Fm-3m Ag(100) on P21/c Ag2SiS3(001)
functional: r²SCAN+rVV10
shortest distance across: 2.76 Å
interface dipole: -0.279 eV

cubic PbSe(100) on orthorhombic PdP2O6(010), fit 2
functional: r²SCAN+rVV10
shortest distance across: 2.46 Å

MAX-phase Ti2AlN(0001) on hexagonal CdSe(0001)B, fit 2
functional: r²SCAN+rVV10
shortest distance across: 2.54 Å
interface dipole: -0.0857 eV

P63/mmc Nb4AlC3(0001) on F-43m SiGe(110)
functional: r²SCAN+rVV10
shortest distance across: 2.59 Å
interface dipole: -0.130 eV

cubic HfN(100) on zircon-type HfSiO4(110)
functional: r²SCAN+rVV10
shortest distance across: 2.13 Å
interface dipole: -1.22 eV

CsCl-type NdCd(110) on tetragonal PtS(101)
functional: r²SCAN+rVV10
shortest distance across: 2.62 Å
interface dipole: -1.46 eV

tetragonal YSi2(001) on cubic ScN(100)
functional: r²SCAN+rVV10
shortest distance across: 1.80 Å
interface dipole: 1.34 eV

P43212 Y2Ge2O7(001) on Cmcm InI(010)
functional: r²SCAN+rVV10
shortest distance across: 2.22 Å

cubic Nb3Pt(100) on cubic Sc4C3(100)
functional: r²SCAN+rVV10
shortest distance across: 2.11 Å

hexagonal NbSe2(0001) on cubic BaSnO3(100)
functional: r²SCAN+rVV10
shortest distance across: 2.88 Å
interface dipole: -0.158 eV

1T'-MoTe2(001) on enargite Cu3AsS4(010)
functional: r²SCAN+rVV10
shortest distance across: 2.70 Å
interface dipole: -0.174 eV

Pm-3m RuAl(110) on Pca21 ZrO2(110)
functional: r²SCAN+rVV10
shortest distance across: 1.97 Å
interface dipole: 1.25 eV

tetragonal MnPd(001) on double perovskite Ca3WO6(001)
functional: r²SCAN+rVV10
shortest distance across: 2.01 Å
interface dipole: 2.55 eV

orthorhombic RuB2(110) on rock-salt LiH(100)
functional: r²SCAN+rVV10
shortest distance across: 1.26 Å
interface dipole: 2.28 eV

trigonal Ti3O(10-10) on orthorhombic ZnSiN2(100)
functional: r²SCAN+rVV10
shortest distance across: 1.70 Å
interface dipole: -0.579 eV

I41/amd Mo2N(001) on Fd-3m ZnGa2O4(100)
functional: r²SCAN+rVV10
shortest distance across: 1.92 Å
interface dipole: -1.78 eV